{"compound": "(2×1) Si(100) with one fluorine atom chemisorbed on each atom of the surface dimers", "system": "etch step (*Si)2(*SiF)SiF + HF(g) → (*Si)2SiF2 + *SiHF (HF breaking the Si-Si dimer bond; doped with As; As in place of a subsurface Si, two bonds from the site), in-plane cell area of 1.18 nm²", "method": "r2SCAN+rVV10", "remark": "a state is metallic, and so sensitive to the k-mesh", "zero-point correction to the activation barrier (from the adsorbed state) [eV]": -0.07, "zero-point correction to the transition-state energy (relative to the separated reactants) [eV]": -0.02, "zero-point correction to the adsorption energy before reaction [eV]": 0.05}
{"compound": "Ge-terminated Si(001)-(2×1), clean apart from the reaction site, with Ge as the top atomic layer", "system": "reaction PH* → P* + H* (decomposition of an adsorbed fragment; the group's H moves to a surface Ge atom that is bonded to its site) bridging neighbouring atoms of two dimers in one row (Ge and Ge), surface supercell of 2.36 nm²", "method": "r2SCAN+rVV10", "remark": "other bonds change too; the surface rearranged as it relaxed", "zero-point correction to the activation barrier (from the start of the path) [eV]": -0.08}
{"compound": "α-cristobalite SiO₂(101) surface with 4.9 single silanols/nm²", "system": "etch step (*O)Si(OH)3 + H3PO4(g) → *OH + Si(OH)3(OPO(OH)2)(g) (H3PO4 breaking the last Si-O back bond; once the site has reacted with 2 H2O), in-plane cell area of 1.63 nm²", "method": "r2SCAN+rVV10", "zero-point correction to the activation barrier (from the adsorbed state) [eV]": -0.02, "zero-point correction to the transition-state energy (relative to the separated reactants) [eV]": 0.05, "zero-point correction to the adsorption energy before reaction [eV]": 0.06, "zero-point correction to the reaction energy (from the separated reactants to the separated products) [eV]": -0.02}
{"compound": "bare (101̄0) surface of β-Si₃N₄", "system": "etch step *NH + HBr(g) → Br (on 1 Si) + *NH-H (HBr splitting its H-Br bond; once the site has reacted with 1 HBr), in-plane cell area of 1.32 nm²", "method": "r2SCAN+rVV10", "zero-point correction to the activation barrier (from the adsorbed state) [eV]": 0.00, "zero-point correction to the transition-state energy (relative to the separated reactants) [eV]": 0.04, "zero-point correction to the adsorption energy before reaction [eV]": 0.04}